DFT results

Compound & System & Method & Remark & Initial-state In 1s core-level binding energy shift relative to the In average in the defect-free film [eV] & Initial-state In 1s core-level shift (CLS) from the same atom's binding energy in the pristine structure [eV] \\
\hline
amorphous InGaZnO4 of low density (4.75 g/cm³) & In atom (bonded to 5 O; 3.15 Å from the defect) at an O vacancy holding two H (charge 0; as two H on metals; the missing O was bonded to 2 In, 1 Ga and 1 Zn; nearest metals Zn at 2.0 Å, Ga at 2.4 Å, In at 2.5 Å, In at 2.5 Å and Ga at 3.3 Å) & r²SCAN & not checked against measurements; a learned potential made the glass; with the core hole its sign may differ & -0.46 & -0.02 \\